DFT results

| Compound | System | Theory | Remark | Formation energy of the final state from the neutral dangling bond and gas-phase H<sub>2</sub>O [eV] |
|---|---|---|---|---|
| Ge dangling bond backed by two Si and one Ge near the interface of SiO<sub>2</sub> on relaxed Si<sub>0.75</sub>Ge<sub>0.25</sub>(001) | 1.4 Å into the Si0.75Ge0.25 from interface 1, total charge 0, reaction: Ge• + H2O → Ge-OH + H | RPBE | one path at one site in one model; the released atom ends up bonded, not free; the products have a lower arrangement; not checked against measurements | 1.69 |